First-principles data

HISS gives the MgAl₂GeO₆ (010) surface (space group C2/c) (10.2 Å thick film) a calculated bandgap energy of 4.72 eV.